| formula | space group | system | method | surface energy [J/m2] |
|---|---|---|---|---|
| YPdGa2 | Cmcm | (112) surface | r²SCAN+rVV10 | 1.54 |